Simulation summary

At the DFT (r2SCAN) level, MgBiO₂F (space group #99) shows a calculated SOC-corrected minimum direct gap of 2.87 eV.

At the DFT (r2SCAN) level, Pa₂SrBa₃O₉ (space group #5) shows a calculated SOC-corrected minimum direct gap of 3.36 eV.

According to r2SCAN+rVV10, KTlBeI4 (space group P21/m) has a calculated SOC-corrected minimum direct gap of 3.18 eV.

According to DFT (r2SCAN), PbCa₂Cs₃F₉ (space group #164) has a calculated SOC-corrected minimum direct gap of 5.03 eV.

At the DFT (r2SCAN) level, InAc₂SbO₇ (space group #74) shows a calculated SOC-corrected minimum direct gap of 2.57 eV.

At the r2SCAN+rVV10 level, MgPb₂Cs₃Br₉ (space group #164) shows a calculated SOC-corrected minimum direct gap of 2.60 eV.

According to r2SCAN+rVV10, double perovskite CuBiCs₂Cl₆ has a calculated SOC-corrected minimum direct gap of 1.17 eV.

According to r2SCAN+rVV10, HgCsBr (space group #69) has a calculated SOC-corrected minimum direct gap of 2.11 eV.

According to DFT (r2SCAN), Cu₂RaS₂ (space group #139) has a calculated SOC-corrected minimum direct gap of 0.96 eV.

According to r2SCAN+rVV10, Bi₂Sr₂Ba (space group #164) has a calculated SOC-corrected minimum direct gap of 1.05 eV.

According to r2SCAN+rVV10, CdPbAg₂Cl₆ (space group #148) has a calculated SOC-corrected minimum direct gap of 2.97 eV.

According to DFT (r2SCAN), TaRb₃Br₂F₆ (space group #12) has a calculated SOC-corrected minimum direct gap of 3.36 eV.

According to r2SCAN+rVV10, ZnRbSb (space group #187) has a calculated SOC-corrected minimum direct gap of 0.76 eV.

According to DFT (r2SCAN), Rb₂TeO₃ (space group #147) has a calculated SOC-corrected minimum direct gap of 4.11 eV.

According to r2SCAN+rVV10, K2Tl2PbCl6 (space group C2/m) has a calculated SOC-corrected minimum direct gap of 3.20 eV.

At the r2SCAN+rVV10 level, AgLaSrTe₃ (space group #12) shows a calculated SOC-corrected minimum direct gap of 0.91 eV.

At the DFT (r2SCAN) level, Lu₂RaF₈ (space group #12) shows a calculated SOC-corrected minimum direct gap of 7.04 eV.

At the r2SCAN+rVV10 level, C₆H₉Cl₃N₂O₅Sn (space group #2) shows a calculated SOC-corrected minimum direct gap of 3.27 eV.

According to r2SCAN+rVV10, C8H16CuIN4S2 (space group C2/c) has a calculated SOC-corrected minimum direct gap of 3.24 eV.

At the DFT (r2SCAN) level, Sr₂LiIO₆ (space group #12) shows a calculated SOC-corrected minimum direct gap of 3.45 eV.

According to r2SCAN+rVV10, Tl2SnS2 (space group P21/c) has a calculated SOC-corrected minimum direct gap of 0.87 eV.

According to r2SCAN+rVV10, PbBi6PtI12 (space group R-3) has a calculated SOC-corrected minimum direct gap of 0.83 eV.

At the r2SCAN+rVV10 level, HgNa₂SI₂ (space group #63) shows a calculated SOC-corrected minimum direct gap of 3.19 eV.

According to r2SCAN+rVV10, C₅H₃CuIN₃S (space group #14) has a calculated SOC-corrected minimum direct gap of 1.36 eV.